amorphous In-Ga-Zn-O (In:Ga:Zn = 4:1:1), O atom (bonded to 3 In and 1 Zn; 2.68 Å from the defect) at an O vacancy holding one H (charge +1; as H on metal; the missing O was bonded to 3 In and 1 Ga; nearest metals In at 2.1 Å, Ga at 2.2 Å, In at 2.3 Å, In at 2.7 Å and Zn at 3.0 Å) | DFT (r2SCAN) (remark: such values missed their lab check; a learned potential made the glass) | quadrupole coupling C_Q of ¹⁷O 2.27 MHz | field-gradient asymmetry η 0.86
clean Cu(111), reaction RuCp2 → C10H9Ru* + H* (by C-H scission; RuCp2 = bis(cyclopentadienyl)ruthenium) at a full inhibitor layer of 3-hexyne (bound by hexyne → C6H9* + ½ H2; 2.7 per nm²), less one molecule per cell,, slab cell with a surface area of 1.48 nm² | rev-vdW-DF2//r²SCAN+rVV10 (remark: not checked against measurements; the inhibitors move aside, over an unknown barrier) | reaction energy (from the separated reactants to the adsorbed products) -0.09 eV